Relaxed structures from a DFT study of these cases:
- Ir in place of one W atom in the top plane of the W(100) surface
- Ir in place of one W atom 1.5 Å below the W(100) surface
- Ir in place of one W atom 3.1 Å below the W(100) surface
- Ir in place of one W atom 4.6 Å below the W(100) surface

They can include metastable forms, forms that only their symmetry keeps from distorting, and reference structures, such as a clean host or a free molecule. Many lattices were held, and may come from another functional. Learned potentials proposed many of the starting structures, and made any amorphous part.

A slab (1 Ir and 55 W atoms), relaxed in rev-vdW-DF2 with the first 16 atoms held:
56
Lattice="8.9724 0 0 0 8.9724 0 0 0 23" pbc="T T F"
W 2.243 0 5.5
W 6.729 0 5.5
W 0 2.243 5.5
W 4.486 2.243 5.5
W 2.243 4.486 5.5
W 6.729 4.486 5.5
W 0 6.729 5.5
W 4.486 6.729 5.5
W 0 0 7.086
W 4.486 0 7.086
W 2.243 2.243 7.086
W 6.729 2.243 7.086
W 0 4.486 7.086
W 4.486 4.486 7.086
W 2.243 6.729 7.086
W 6.729 6.729 7.086
W -0.001 2.243 8.656
W 4.486 2.243 8.665
W 2.243 4.487 8.656
W 6.731 4.488 8.658
W 4.484 6.729 8.653
W 8.971 6.729 8.654
W 2.243 8.971 8.656
W 6.731 8.971 8.658
W 0.001 0 10.249
W 6.725 2.243 10.249
W 0.001 4.486 10.249
W 6.728 6.729 10.248
W 4.487 0.004 10.254
W 2.246 2.243 10.256
W 4.487 4.482 10.254
W 2.242 6.729 10.251
W 6.733 0.001 11.815
W 4.475 2.243 11.821
W 8.968 2.243 11.801
W 2.255 4.488 11.811
W 6.733 4.486 11.815
W 4.469 6.729 11.795
W 8.966 6.729 11.81
W 2.255 8.971 11.811
W 2.195 2.243 13.438
W 6.721 2.243 13.402
W 0.034 4.495 13.434
W 4.496 4.523 13.438
W 6.701 6.729 13.434
W 4.496 8.936 13.439
W 0.034 8.964 13.434
W 2.217 6.73 13.456
W 2.349 0.063 14.847
Ir 4.466 2.244 14.771
W 2.35 4.423 14.847
W 4.374 6.729 14.837
W 6.869 0.027 14.853
W 8.768 2.243 14.86
W 6.87 4.457 14.854
W 8.797 6.729 14.867

A slab (1 Ir and 55 W atoms), relaxed in rev-vdW-DF2 with the first 16 atoms held:
56
Lattice="8.9724 0 0 0 8.9724 0 0 0 23" pbc="T T F"
W 2.243 0 5.5
W 6.729 0 5.5
W 0 2.243 5.5
W 4.486 2.243 5.5
W 2.243 4.486 5.5
W 6.729 4.486 5.5
W 0 6.729 5.5
W 4.486 6.729 5.5
W 0 0 7.086
W 4.486 0 7.086
W 2.243 2.243 7.086
W 6.729 2.243 7.086
W 0 4.486 7.086
W 4.486 4.486 7.086
W 2.243 6.729 7.086
W 6.729 6.729 7.086
W 6.73 0 8.659
W 4.482 2.243 8.663
W 8.97 2.243 8.656
W 2.244 4.488 8.663
W 6.73 4.486 8.659
W 0.002 6.729 8.662
W 4.484 6.729 8.664
W 2.244 8.971 8.664
W 0.009 0.008 10.249
W 4.484 0.001 10.244
W 6.713 2.243 10.24
W 0.009 4.479 10.249
W 4.484 4.486 10.244
W 6.735 6.729 10.238
W 2.242 2.243 10.262
W 2.242 6.729 10.254
W 2.266 0.029 11.842
W 4.45 2.243 11.829
W 8.939 2.243 11.797
W 2.266 4.457 11.842
W 6.754 4.495 11.807
W 4.474 6.729 11.813
W 8.965 6.729 11.826
W 6.754 8.964 11.807
W 0.028 0.014 13.434
W 6.673 2.243 13.401
W 0.028 4.472 13.434
W 4.549 4.491 13.399
W 2.2 6.729 13.404
W 6.71 6.729 13.409
W 4.55 8.967 13.399
Ir 1.914 2.243 13.643
W 4.221 2.243 14.769
W 6.954 4.502 14.897
W 2.505 4.555 14.869
W 4.249 6.729 14.872
W 8.735 6.728 14.901
W 2.505 8.905 14.869
W 6.954 8.958 14.897
W 8.583 2.243 14.97

A slab (1 Ir and 55 W atoms), relaxed in rev-vdW-DF2 with the first 16 atoms held:
56
Lattice="8.9724 0 0 0 8.9724 0 0 0 23" pbc="T T F"
W 2.243 0 5.5
W 6.729 0 5.5
W 0 2.243 5.5
W 4.486 2.243 5.5
W 2.243 4.486 5.5
W 6.729 4.486 5.5
W 0 6.729 5.5
W 4.486 6.729 5.5
W 0 0 7.086
W 4.486 0 7.086
W 2.243 2.243 7.086
W 6.729 2.243 7.086
W 0 4.486 7.086
W 4.486 4.486 7.086
W 2.243 6.729 7.086
W 6.729 6.729 7.086
W 6.729 4.486 8.643
W 2.243 0 8.652
W 6.729 0 8.652
W 0.004 2.248 8.651
W 4.483 2.248 8.659
W 2.244 4.486 8.688
W 0.004 6.725 8.651
W 4.483 6.725 8.659
W 0.004 0 10.248
W 4.483 0 10.249
W 2.245 2.229 10.24
W 4.498 4.486 10.246
W 8.965 4.486 10.247
W 2.245 6.743 10.24
W 6.728 2.247 10.252
W 6.728 6.725 10.252
W 2.243 0 11.812
W 6.744 0 11.791
W 4.475 2.256 11.821
W 8.96 2.256 11.796
Ir 2.237 4.485 11.85
W 6.754 4.486 11.795
W 4.475 6.716 11.821
W 8.96 6.717 11.796
W 0.007 0.001 13.435
W 4.531 0 13.411
W 2.18 2.222 13.418
W 4.583 4.485 13.434
W 2.18 6.749 13.417
W 6.732 2.247 13.455
W 8.943 4.486 13.497
W 6.733 6.726 13.456
W 6.784 0.001 14.828
W 8.953 2.215 14.831
W 2.482 4.486 14.844
W 8.954 6.761 14.832
W 4.213 2.265 14.888
W 6.772 4.486 14.853
W 4.211 6.707 14.888
W 2.514 8.971 14.907

A slab (1 Ir and 55 W atoms), relaxed in rev-vdW-DF2 with the first 16 atoms held:
56
Lattice="8.9724 0 0 0 8.9724 0 0 0 23" pbc="T T F"
W 2.243 0 5.5
W 6.729 0 5.5
W 0 2.243 5.5
W 4.486 2.243 5.5
W 2.243 4.486 5.5
W 6.729 4.486 5.5
W 0 6.729 5.5
W 4.486 6.729 5.5
W 0 0 7.086
W 4.486 0 7.086
W 2.243 2.243 7.086
W 6.729 2.243 7.086
W 0 4.486 7.086
W 4.486 4.486 7.086
W 2.243 6.729 7.086
W 6.729 6.729 7.086
W 2.246 0 8.644
W 6.732 4.486 8.649
W 6.729 0 8.661
W 0.003 2.245 8.656
W 4.483 2.247 8.652
W 2.243 4.486 8.688
W 0.003 6.727 8.656
W 4.483 6.725 8.652
W 2.238 2.224 10.244
W 4.512 4.486 10.241
W 8.951 4.486 10.244
W 2.238 6.748 10.243
W 0.003 0 10.25
W 4.485 0 10.255
W 6.729 2.246 10.252
W 6.729 6.726 10.252
W 2.265 0 11.797
W 6.727 0 11.819
W 0.009 2.253 11.813
W 4.456 2.259 11.8
Ir 2.267 4.487 11.776
W 6.73 4.486 11.816
W 0.009 6.719 11.813
W 4.457 6.714 11.8
W 0.05 0 13.401
W 6.684 2.253 13.414
W 0.038 4.486 13.431
W 6.684 6.719 13.413
W 4.479 0.001 13.45
W 2.235 2.221 13.479
W 4.516 4.487 13.477
W 2.236 6.751 13.479
W 2.282 -0.001 14.849
W 4.434 2.257 14.829
W 2.282 4.486 14.798
W 4.436 6.722 14.829
W 8.73 2.217 14.895
W 6.989 4.484 14.905
W 8.731 6.755 14.896
W 6.993 8.969 14.893

A slab (1 Ir and 55 W atoms), relaxed in rev-vdW-DF2 with the first 16 atoms held:
56
Lattice="8.9724 0 0 0 8.9724 0 0 0 23" pbc="T T F"
W 2.243 0 5.5
W 6.729 0 5.5
W 0 2.243 5.5
W 4.486 2.243 5.5
W 2.243 4.486 5.5
W 6.729 4.486 5.5
W 0 6.729 5.5
W 4.486 6.729 5.5
W 0 0 7.086
W 4.486 0 7.086
W 2.243 2.243 7.086
W 6.729 2.243 7.086
W 0 4.486 7.086
W 4.486 4.486 7.086
W 2.243 6.729 7.086
W 6.729 6.729 7.086
W 2.245 0.018 8.636
W 2.245 4.468 8.636
W 4.503 6.729 8.639
W 8.949 6.729 8.635
W 6.73 0 8.662
W 4.486 2.243 8.662
W 8.97 2.243 8.663
W 6.73 4.486 8.662
W 2.242 2.243 10.246
W 6.727 2.243 10.245
W 0.025 4.509 10.244
W 4.466 4.509 10.243
Ir 2.228 6.729 10.222
W 6.727 6.729 10.244
W 0.025 8.95 10.244
W 4.466 8.95 10.243
W 2.262 0.022 11.836
W 4.469 2.243 11.816
W 8.958 2.243 11.812
W 2.262 4.464 11.835
W 6.744 4.488 11.815
W 4.486 6.729 11.838
W 8.935 6.729 11.837
W 6.744 8.971 11.815
W 0.041 0.002 13.409
W 4.529 0.005 13.414
W 2.197 2.243 13.435
W 6.692 2.243 13.413
W 0.041 4.485 13.409
W 4.529 4.481 13.414
W 2.207 6.73 13.368
W 6.683 6.73 13.426
W 4.239 2.243 14.887
W 8.723 2.243 14.887
W 2.494 4.515 14.885
W 6.982 4.493 14.887
W 4.207 6.729 14.891
W 8.729 6.729 14.88
W 2.494 8.945 14.885
W 6.983 8.966 14.887
